ZnInPS in I212121; DFT (r2SCAN); mass density: 4.44 g/cm3; decomposition energy (negative if stable): 66 meV per atom; cohesive energy (E_coh): 3.17 eV per atom